* ScIrCoGe (F$\bar{4}$3m, no. 216), with the lattice vectors of ScIrCoSn: PBEsol+SOC total magnetic moment per atom 0.26 μB per atom
* Sn$_5$S$_2$SeTe$_2$ (R$\bar{3}$m, no. 166), at 4 GPa: DFT (PBEsol) mean atomic volume 25.3 Å³ per atom